Computed values

amorphous In-Ga-Zn oxide (In:Ga:Zn = 2:1:2), Zn atom (bonded to 4 O; 3.48 Å from the defect) at an O vacancy holding one H (charge -1; as H on metal; the missing O was bonded to 2 In and 2 Zn; nearest metals In at 2.0 Å, Zn at 2.0 Å, In at 2.1 Å, Zn at 2.3 Å and Ga at 3.4 Å)
functional: r²SCAN
remark: not checked against measurements; a learned potential made the glass; it may ionize in a larger cell; metals trap two of the electrons, and in HSE06 such forms are almost never as stable as charge +1; without the cell's charged background, about 0.2 eV higher per unit of positive charge; with the core hole its sign may differ
initial-state Zn 1s core-level binding energy shift relative to the Zn average in the defect-free film: -0.10 eV
Zn 1s binding energy shift in the initial-state approximation, relative to the same atom without the defect: -0.06 eV

amorphous Ga-Zn oxide (Ga:Zn = 1:1), Zn atom (neighbours O at 1.86, 1.88 and 1.89 Å; nearest metal Zn at 2.98 Å; 2.13 Å from the defect) at an O vacancy (charge +2; the missing O was bonded to 4 Zn; nearest metals Zn at 1.8 Å, Zn at 2.1 Å, Zn at 2.4 Å, Zn at 2.5 Å and Ga at 3.0 Å)
functional: r²SCAN
remark: not checked against measurements; a learned potential made the glass; without the cell's charged background, about 0.2 eV higher per unit of positive charge; with the core hole its sign may differ
initial-state Zn 1s core-level binding energy shift relative to the Zn average in the defect-free film: 0.59 eV
Zn 1s binding energy shift in the initial-state approximation, relative to the same atom without the defect: 0.60 eV